DFT results

| compound | symmetry | system | functional | remark | result | measured |
|---|---|---|---|---|---|---|
| SnSi3CGe3 | Cm | - | PBE | - | formation energy 0.26 eV/atom | - |
| ordered KTa0.5Nb0.5O3 | Pmm2, No. 25 | - | GW (G0W0 from PBE) | - | calculated smallest direct gap 3.185 eV | - |
| C2LaNb | P4/mmm, No. 123 | - | MACE-MPA-0 (machine-learned potential) | - | lowest optical phonon at the zone centre (negative if imaginary) -277.5 cm⁻¹ | - |
| ordered Hf0.5Zr0.5Cl4 | P2, No. 3 | biaxially strained by +3% in the (001) plane | rev-vdW-DF2 | - | volume 28.4 Å³/atom | - |
| C3Hf5N3Nb | P3m1, No. 156 | (0001) plane strained biaxially by +1%, remaining dimensions unchanged | PBE | - | density of states within about 0.4 eV of the Fermi level 0.262 states/eV per atom; energy relative to the unstrained cell 4.412 meV/atom; mean in-plane stress, positive in tension 6.006 GPa | - |
| cadmium germanium phosphide (CdGeP2) | R3m, No. 160 | biaxially strained by +3% in the (0001) plane | PBEsol | - | calculated band gap 0.00 eV | unstrained CdGeP2 (chalcopyrite, I-42d): band gap 1.72 eV |
| ordered WS0.75Se1.25 | P3m1, No. 156 | - | PBE+D3(BJ) | - | volume 18.9 Å³/atom | - |
| Ge2Sn | P-3m1, No. 164 | - | PBE | without LO-TO splitting | highest zone-center phonon 240 cm-1 | - |
| ordered CdSe0.5S0.5 | P-4m2, No. 115 | (001) plane strained biaxially by +1.5%, remaining dimensions unchanged | PBEsol | - | calculated smallest direct gap 0.640 eV | - |
| As5Ga6P | P3m1, No. 156 | - | revPBE+D3 | - | calculated band gap 0.79 eV | - |
| Ti2CN | P3m1 | +2.4% uniaxial strain along [0001], other dimensions held | PBE | - | density of states within about 0.4 eV of the Fermi level 0.326 states/eV per atom; energy relative to the unstrained cell 8.125 meV/atom; uniaxial stress, positive in tension 11.64 GPa | - |
| Co4NiSi10 | C2/m, No. 12 | - | PET-OMat-S (machine-learned potential) | - | shear modulus (Hill average) 63.01 GPa; Young's modulus (Hill average) 167.6 GPa; Poisson's ratio (Hill average) 0.330; longitudinal speed of sound in a polycrystal 7.072 km/s; transverse speed of sound in a polycrystal 3.564 km/s; elastic Debye temperature 508.1 K | - |
| ordered W0.5Mo0.5S2 | P-6m2, No. 187 | +2% [1-100] uniaxial strain, lateral dimensions fixed | PBE+D3(BJ) | - | lowest optical phonon at the zone centre (negative if imaginary) 32.32 cm⁻¹; mean electronic relative permittivity 12.24; long-wavelength refractive index (mean over directions) 3.499 | - |
| Ge5Si | P3m1, No. 156 | biaxially strained by +2.25% in the (11-20) plane | MACE-MPA-0 (machine-learned potential) | - | energy relative to the unstrained cell 10.78 meV/atom; mean in-plane stress, positive in tension 3.230 GPa | - |
| MgInAlO4 | R3m | at 1.5 GPa | HSE06 | - | calculated smallest direct gap 4.326 eV | - |
| LuNbO4 | P-4m2 | on the lattice of ScNbO4 | PBEsol | doubtful | electron effective mass 0.56 m_e | - |